Computed values

LAK on r2SCAN geometries predicts that an In atom (neighbours O at 2.05, 2.15 and 2.33 Å; nearest metal Ga at 3.20 Å; 1.7 Å from the defect) with the most spin in its sphere at an O vacancy (charge +1; the missing O was bonded to 1 In, 1 Ga and 2 Zn; nearest metals In at 1.7 Å, Ga at 2.0 Å, Zn at 2.3 Å, Zn at 2.6 Å and Ga at 3.5 Å) in a-InGaZnO4 (cooling rate 3 K/ps) (remark: a learned potential made the glass; this form is never the stable one in HSE06) has an atomic s spin population ρs in the PAW sphere of 0.213 electrons, an on-site p spin magnetisation within the PAW radius of 0.117 electrons and a spin-up minus spin-down d occupation in the atom's PAW sphere of -0.011 electrons.